formula & system & functional & remark & result \\
\hline
the reaction Ru(Me-amd)(CO)2* → Ru(Me-amd)(CO)* + CO* on Ru(0001) & Me-amd: N,N'-dimethylacetamidinate & RPBE//rev-vdW-DF2 & this method puts whole depositions too far uphill & reaction energy for separately adsorbed reactants and products -0.53 eV \\
dissociation of adsorbed SiH2Cl into adsorbed SiHCl and H on Mo(110) & - & rev-vdW-DF2 & not checked against measurements & reaction energy for separately adsorbed reactants and products -0.42 eV \\
amorphous SiO2 with 4.1 OH per nm² & reaction O-[C3H9Si]* + MoO2Cl2 → O-MoOCl2(O[C3H9Si])* at a full inhibitor layer of (dimethylamino)trimethylsilane (bound by SiMe3(NMe2) + H* → SiC3H9* + C2H7N; 2.8 per nm²), 1.45 nm² cell & HSE06-D3(BJ)//r2SCAN+rVV10 & not checked against measurements; one patch of a glass that a learned potential made; the slab has a lower form & adsorbed-product state energy with respect to the isolated reactants -0.37 eV \\